Simulation summary

compound & case & method & remark & ²⁹Si isotropic hyperfine coupling constant [MHz] & anisotropic part b of the silicon-29 hyperfine interaction (where A∥ = a + 2b) [MHz] \\
\hline
silicon & interstitial vanadium, charge +2, spin 3/2, about Td symmetry, nucleus: Si with 4 Si at 2.35 to 2.36 Å, 4.53 Å from the atom with the most spin, mean of 12 alike & PBEsol on HSE06 geometries & the isotropic part lacks core polarization & -1.40 & 0.16 \\